DFT results

Task: estimate the r2SCAN+rVV10 with HSE06 band edges result for substitutional O on the I site in Re6Se7I4 (R3c) (position 6a, x/a = 0, y/b = 0, z/c = 0.14).
Answer: zero-phonon transition energy for electron capture by the q = 0 defect 1.91 eV, relaxation energy for electron capture in charge state 0 0.07 eV, PL peak position for radiative electron capture by the 0 charge state 1.84 eV and FWHM at room temperature of the luminescence from electron capture by a centre of charge 0 0.14 eV

Task: estimate the r2SCAN with HSE06 band edges result for antisite Se on the Zn sublattice in ordered ZnSe0.5S0.5 (P3m1) (on the 1b lattice site, (x, y, z) = (1/3, 2/3, 0.48)) (remark: further charges may be stable).
Answer: 0–0 transition energy for hole capture starting from charge state -2 1.62 eV, reorganisation energy λ for hole capture by a centre of charge -2 0.35 eV, avg. phonon energy (h⁺ capture at q = -2) 20 meV, classical barrier for nonradiative hole capture in charge state -2 1.14 eV, luminescence peak if a centre of charge -2 captures a hole radiatively 1.27 eV and emission bandwidth at room temperature for hole capture by a center of charge -2 0.33 eV

Task: estimate the r2SCAN with HSE06 band edges result for an O-site vacancy in aragonite CaCO3 (Pnma) (8d site (0.09, 0.03, 0.82)).
Answer: zero-phonon transition energy for electron capture by the q = +1 defect 3.75 eV, relaxation energy for electron capture in charge state +1 1.94 eV, mean phonon energy of the q → q − 1 electron-capture transition with q = +1 103 meV, Huang–Rhys factor S (lower bound, electron capture, q = +1) 18.8, classical ΔEb for nonradiative electron capture at charge +1 0.42 eV and PL peak position for radiative electron capture by the +1 charge state 1.81 eV

Task: estimate the r2SCAN+rVV10 with HSE06 band edges result for a H-site vacancy in C6H5K2NaO7 (P-1) (Wyckoff position 2i (0.28, 0.7, 0.89)) (remark: further charges may be stable).
Answer: 0–0 transition energy for hole capture starting from charge state -1 3.41 eV, reorganisation energy λ for hole capture by a centre of charge -1 1.06 eV, avg. phonon energy (h⁺ capture at q = -1) 106 meV, classical barrier for nonradiative hole capture in charge state -1 1.31 eV, luminescence peak if a centre of charge -1 captures a hole radiatively 2.35 eV and emission bandwidth at room temperature for hole capture by a center of charge -1 0.80 eV

Q: What does r2SCAN+rVV10 with HSE06 band edges give for substitutional F on the Se site in YBiSe3 (P21/m) (2e site (0.98, 0.25, 0.66)) (remark: further charges may be stable)?
A: The 0–0 transition energy for hole capture starting from charge state 0 is 1.48 eV, the reorganisation energy λ for hole capture by a centre of charge 0 is 0.68 eV, the avg. phonon energy (h⁺ capture at q = 0) is 14 meV, the lower bound on the Huang–Rhys factor S for hole capture in charge state 0 is 50.1, the classical barrier for nonradiative hole capture in charge state 0 is 0.23 eV and the luminescence peak if a centre of charge 0 captures a hole radiatively is 0.80 eV.

Task: estimate the r2SCAN with HSE06 band edges result for N on O's site in Ba2BiSbO6 (R-3).
Answer: zero-phonon transition energy for electron capture by the q = 0 defect 2.10 eV, relaxation energy for electron capture in charge state 0 0.54 eV, mean phonon energy of the q → q − 1 electron-capture transition with q = 0 65 meV, Huang–Rhys factor S (lower bound, electron capture, q = 0) 8.2, classical ΔEb for nonradiative electron capture at charge 0 1.14 eV and PL peak position for radiative electron capture by the 0 charge state 1.56 eV

Task: estimate the r2SCAN+rVV10 with HSE06 band edges result for Ni on Zn's site in CdZnSe2 (P-4m2).
Answer: zero-phonon transition energy for electron capture by the q = +1 defect 1.66 eV, relaxation energy for electron capture in charge state +1 0.23 eV, mean phonon energy of the q → q − 1 electron-capture transition with q = +1 20 meV, Huang–Rhys factor S (lower bound, electron capture, q = +1) 11.7, classical ΔEb for nonradiative electron capture at charge +1 2.15 eV and PL peak position for radiative electron capture by the +1 charge state 1.42 eV

Task: estimate the r2SCAN+rVV10 with HSE06 band edges result for interstitial Te in Zn3BeTe4 (I-42m) (remark: further charges may be stable).
Answer: 0–0 transition energy for hole capture starting from charge state -2 2.27 eV, reorganisation energy λ for hole capture by a centre of charge -2 0.85 eV, avg. phonon energy (h⁺ capture at q = -2) 12 meV, lower bound on the Huang–Rhys factor S for hole capture in charge state -2 70.9, classical barrier for nonradiative hole capture in charge state -2 0.59 eV and luminescence peak if a centre of charge -2 captures a hole radiatively 1.41 eV

Task: estimate the r2SCAN with HSE06 band edges result for substitutional Ba on the Cs site in CsOH·2H2O (Pca21) (position 4a, x/a = 0.15, y/b = 0.4, z/c = 0.39) (remark: further charges may be stable).
Answer: 0–0 transition energy for hole capture starting from charge state 0 5.20 eV, reorganisation energy λ for hole capture by a centre of charge 0 4.15 eV, avg. phonon energy (h⁺ capture at q = 0) 134 meV and classical barrier for nonradiative hole capture in charge state 0 0.07 eV

Task: estimate the HSE06 result for a Sb-site vacancy in ordered Ga0.5Al0.5Sb (P-4m2).
Answer: 0–0 transition energy for hole capture starting from charge state 0 0.64 eV, reorganisation energy λ for hole capture by a centre of charge 0 0.34 eV, avg. phonon energy (h⁺ capture at q = 0) 15 meV, lower bound on the Huang–Rhys factor S for hole capture in charge state 0 22.2 and classical barrier for nonradiative hole capture in charge state 0 0.07 eV

Task: estimate the r2SCAN with HSE06 band edges result for a S-site vacancy in SrGaAlS4 (P4/nbm) (remark: further charges may be stable).
Answer: zero-phonon transition energy for electron capture by the q = +2 defect 2.11 eV, relaxation energy for electron capture in charge state +2 1.57 eV, mean phonon energy of the q → q − 1 electron-capture transition with q = +2 12 meV, Huang–Rhys factor S (lower bound, electron capture, q = +2) 131.5 and classical ΔEb for nonradiative electron capture at charge +2 0.05 eV

Task: estimate the r2SCAN with HSE06 band edges result for substitutional Al on the Ge site in Li2SrGeS4 (I-42m).
Answer: zero-phonon transition energy for electron capture by the q = 0 defect 2.56 eV, relaxation energy for electron capture in charge state 0 0.86 eV, mean phonon energy of the q → q − 1 electron-capture transition with q = 0 33 meV, Huang–Rhys factor S (lower bound, electron capture, q = 0) 26.1, classical ΔEb for nonradiative electron capture at charge 0 0.83 eV and PL peak position for radiative electron capture by the 0 charge state 1.70 eV